Calculated properties

Within r2SCAN+rVV10, Pb3Sn (space group P63/mmc) is found to have an enthalpy of formation of 0.1 eV/atom.